First-principles data

r²SCAN run on amorphous InGaZnO4 of low density (5.24 g/cm³), Zn atom (bonded to 5 O; 3.91 Å from the defect) at interstitial H (charge +1; as a hydroxyl; nearest metals Ga at 2.5 Å, Zn at 2.5 Å, Zn at 2.9 Å, In at 3.1 Å and In at 3.4 Å) (remark: such values missed their lab check; a learned potential made the glass) finished: QCC C_Q for Zn-67 = 22.3 MHz, electric field gradient asymmetry parameter = 0.57